Simulation summary

According to r²SCAN+rVV10, NaHg2TcO4 (I-4m2) has a nearest neighbours (Tc–O) of 1.71 Å, a nearest neighbours (Na–O) of 2.19 Å and a nearest neighbours (Hg–O) of 3.47 Å.

At the r2SCAN level, FeNiAl2 (P4/mmm) shows a nearest neighbours (Fe–Al) of 2.46 Å and a nearest neighbours (Ni–Al) of 2.51 Å.